Relaxed structures from a DFT study of the gas-phase reaction Mo(cyclo[CH2CHCHCHCHCHCH])(CO)2 + Si(OH)(OSiH3)3 → MoH(OSi(OSiH3)3)(cyclo[CH2CHCHCHCHCHCH])(CO)2; second reactant: a molecular model of a lone silanol, surface modeled: silica

They can include metastable forms and fragments. Learned potentials proposed many of the starting structures.

The reactants' complex (9 C, 18 H, 1 Mo, 6 O and 4 Si atoms, singlet), relaxed in ωB97X-D3(BJ):
38
pbc="F F F"
Mo -0.317 -0.567 1.751
C -0.381 1.705 1.534
H -0.993 2.294 0.847
C 0.866 1.262 1.019
H 1.052 1.509 -0.027
C 1.821 0.389 1.628
H 2.56 -0.019 0.932
C 1.75 -0.187 2.888
H 2.471 -0.982 3.094
C 1.067 0.457 4.079
H 1.193 -0.197 4.952
H 1.541 1.423 4.331
C -0.417 0.631 3.819
H -1.1 0.343 4.622
C -0.965 1.407 2.811
H -2.03 1.645 2.885
C 0.169 -1.745 0.275
O 0.42 -2.451 -0.612
C -0.582 -2.276 2.796
O -0.73 -3.235 3.401
O -0.619 -1.412 -3.283
H -0.484 -2.171 -2.705
Si -0.376 0.069 -2.636
O -1.313 0.373 -1.364
Si -2.034 -0.314 -0.027
H -2.046 -0.738 1.727
H -3.114 0.671 0.264
H -2.672 -1.572 -0.501
O 1.176 0.258 -2.168
Si 2.633 -0.394 -2.541
H 3.297 0.407 -3.6
H 2.493 -1.799 -2.993
H 3.471 -0.353 -1.313
O -0.691 1.128 -3.82
Si -1.58 1.104 -5.201
H -2.919 0.512 -4.952
H -0.882 0.32 -6.251
H -1.736 2.507 -5.659
